r2SCAN meta-GGA predicts that tetragonal Ta3Ru4Al (No. 123) (remark: metallic, and in good metals electrons carry most of the heat) has a bulk-to-shear modulus ratio of 2.30, a speed of longitudinal sound waves of 5.47 km/s, a transverse sound velocity of 2.87 km/s, a Debye sound velocity vD of 3.21 km/s, a Debye temperature θD of 386 K and a minimum lattice thermal conductivity of 1.0 W/(m·K).

r2SCAN meta-GGA gives orthorhombic TaNiB (No. 63) a density of states at the Fermi energy including spin-orbit interaction of 0.33 per eV per atom and a cohesive energy per atom with spin-orbit coupling (SOC) of 6.73 eV/atom.

r2SCAN meta-GGA predicts that monoclinic Sr2InIO6 (No. 12) has an energy above the ground-state hull of 176 meV/atom, an atomisation energy per atom of 4.27 eV/atom, a density ρ of 5.97 g/cm³ and an E_form (SOC) of -1.832 eV/atom.

r2SCAN+rVV10 gives monoclinic Bi2GaSe4Cl (No. 12) a Bi-site Vzz of -17.2 ×10²¹ V/m², an electric field gradient asymmetry η at the bismuth nucleus of 0.34, a modulus of the bismuth nuclear quadrupole coupling e²Qq/h of 175 MHz, a highest NQR transition frequency for Bi of 28.9 MHz, a Ga-site Vzz of -5.72 ×10²¹ V/m² and an electric field gradient asymmetry η at the gallium nucleus of 0.24.